Calculated properties

At the PBEsol+SOC level, Ca₂MnO₃ (#71) shows a maximum local spin moment of 4.371 Bohr magnetons and a magnitude of the largest atomic orbital magnetic moment of 0.001 Bohr magnetons.

At the PET-OMat-S+D3(BJ) (machine-learned potential) level, InNaP₂S₃Se₃ (#1) shows a VRH shear modulus G of 14.57 GPa, a Hill Young's modulus E_H of 36.34 GPa and a Poisson's ratio (Hill) of 0.247.

At the DFT (r2SCAN) level, SrAs2Se3S (P1) shows a CBM effective mass of 0.31 m_0.

At the HSE06+D3(BJ) level, AsCoO₄ (#12) (at 4 GPa) shows a cell volume per atom of 9.5 A^3/atom.

According to rVV10, MnO₄Pd (#2) has a maximum local spin moment of 2.507 Bohr magnetons.

At the HISS level, BaCaSe₂ (#194) (on the lattice of BaCaS2) shows a calculated smallest valence-to-conduction band gap at the same k-point of 3.573 eV.

At the DFT (r2SCAN) level, GeO₄Zr (#65) (-0.75% biaxial strain in the (001) plane) shows a calculated energy band gap of 1.98 eV.

According to DFT-LDA, K2NiF4-type Ba₂O₄Sn (+1.5% shear strain between [001] and [100]) has a minimum optical phonon frequency ω_min at the Γ point (imaginary modes negative) of 94.86 1/cm.

According to rSCAN, O₄SnZr (#65) (at 2 GPa) has a cell volume per atom of 12.4 A^3/atom.

At the DFT (r2SCAN) level, Hf6PtAl2 (P-62m) (at 4 GPa) (remark: without LO-TO splitting) shows a highest optical phonon frequency at Γ of 333 1/cm.

At the TM level, MoNSiW (#25) shows a density of states N(E) averaged over approximately E_F ± 0.2 eV of 0.400 states/eV per atom, a mean Fermi velocity ⟨v_F⟩ of 3.761 10⁵ m/s, an unscreened plasma energy averaged over polarisation directions of 3.979 eV and a direction-averaged ρλ of 15.02 10⁻¹⁶ Ω m².

At the DFT-LDA level, BeCd₂Te₆Zn₃ (#156) shows a harmonic average of the effective mass of holes over crystal directions of 0.234 m_0.